With RPBE//r2SCAN+rVV10, we obtain for a neutral Se atom on P's site in H:InP(001)-2×2 (each dimer carrying one hydrogen atom, supercell area 1.39 nm²) (remark: r2SCAN+rVV10 missed its lab check) an energy change on moving the solute from the ninth to the third atomic layer (negative if favourable) of -0.21 eV, a segregation energy from the ninth to the fifth atomic layer (negative if favourable) of -0.14 eV and a segregation energy from the ninth to the seventh atomic layer (negative if favorable) of -0.08 eV.